| Formula | Space group | Case | measured | Functional | Calculated widest gap near the Fermi level [eV] | Calculated gap between filled and empty levels [eV] |
|---|---|---|---|---|---|---|
| monoclinic MnMg₅S₆ | #12 | Se_S defect (site 1 of 2), 16.7% Se | - | PBEsol | 1.113 | 1.113 |
| wurtzite boron phosphide | - | Co_B defect, 1 in 24 | undoped BP (phase not stated): band gap = 2.1 eV (indirect, approximate) | HSE06 | 1.141 | 1.141 |